Calculated properties

hexagonal LaAuSb [P6$_{3}$/mmc, #194] | r2SCAN+rVV10 | formation energy from the elements: -1.11 eV/atom
orthorhombic LuRe$_{2}$BC [Cmcm, #63] | LDA | formation energy from the elements: -0.41 eV/atom
orthorhombic SrLuCuSe$_{3}$ [Cmcm, #63] | r2SCAN+rVV10 | formation energy from the elements: -1.76 eV/atom
tetragonal Pb$_{3}$AuS$_{4}$ [I4/mmm, #139] | r2SCAN+rVV10 | formation energy from the elements: -0.50 eV/atom
monoclinic Na$_{3}$Mg$_{2}$Al$_{2}$F$_{13}$ [Cm, #8] | r2SCAN | formation energy from the elements: -3.57 eV/atom
NaSi(CN2)N [Pca21] | r2SCAN | formation energy from the elements: -0.72 eV/atom
RbPbSnTe2Cl [Pmn21] | HSE06 | formation energy from the elements: -0.90 eV/atom
Na2BaO2 [P-3m1] | r2SCAN | formation energy from the elements: -1.91 eV/atom
orthorhombic NbIrSn [Pnma, #62] | r2SCAN | formation energy from the elements: -0.29 eV/atom
monoclinic CaCeBi$_{2}$O$_{6}$ [Pm, #6] | r2SCAN | formation energy from the elements: -2.36 eV/atom
tetragonal Ba$_{3}$Cu$_{6}$Sn$_{2}$Sb$_{4}$ [I4/mmm, #139] | r2SCAN | formation energy from the elements: -0.51 eV/atom
Ni7Sb2 [C2/m] | r2SCAN | formation energy from the elements: -0.07 eV/atom
MgPt8Ag [Pm] | PBE | formation energy from the elements: -0.22 eV/atom
tetragonal Ce$_{2}$N$_{2}$BrCl [P4mm, #99] | HSE06 | formation energy from the elements: -1.81 eV/atom
rhombohedral Sr$_{3}$YRhO$_{6}$ [R-3c, #167] | r2SCAN | formation energy from the elements: -2.82 eV/atom
rhombohedral KCu$_{4}$Ge$_{2}$ [R-3m, #166] | r2SCAN | formation energy from the elements: -0.02 eV/atom